Calculated properties

[ωB97M-V with measured sublimation enthalpies] reaction Cu(hfac)2(g) + 14 (CH3)2NNH2(g) → Cu(s) + 14 CH3NCH2(g) + 6 HCN(g) + 4 CO(g) + 13 H2(g) + 4 N2(g) + 12 HF(g), hfac: hexafluoroacetylacetonate (remark: this method missed its lab check): ΔH_298K for the reaction = 5.28 eV